With r²SCAN on r²SCAN+rVV10 geometries, we obtain for a surface Si atom (bonded to 3 O, and to O of the adsorbate; 2.3 Å below the adsorbate-free surface's top heavy atom) beside reacted N2O (turned into CH3N2O (with CH3 from the slab, on Si)) on CH3-terminated α-cristobalite SiO2(101) (4.9 Si-CH3/nm²) (θ = 0.61 nm⁻²) (remark: other products may be lower) a ground-state partial charge on Si from Bader analysis of 3.22 e and a Bader charge on core-ionised Si, counting the hole's positive charge of 3.48 e.